| Formula | System | Method | Remark | Result |
|---|---|---|---|---|
| amorphous phase of In-Ga-Zn-O with 1:3:2 cation stoichiometry | Ga atom (bonded to 4 O at 1.83 to 1.86 Å) (the higher in coupling of 2 such), pristine, quenched model 2 | r2SCAN meta-GGA | such values missed their lab check; a learned potential made the glass | ⁷¹Ga QCC (C_Q) 19.5 MHz; quadrupolar asymmetry parameter η$_{Q}$ 0.19 |
| ferroelectric orthorhombic (Pca2_1) Hf$_{0.75}$Zr$_{0.25}$O$_{2}$ with 6.25% uncompensated oxygen vacancies (per O site) | zero stress, one Hf$_{24}$Zr$_{8}$O$_{60}$ special quasirandom structure (SQS) | r2SCAN+rVV10 | not checked against measurements | VRH bulk modulus 209 GPa; modulus of rigidity (Hill average) 110 GPa |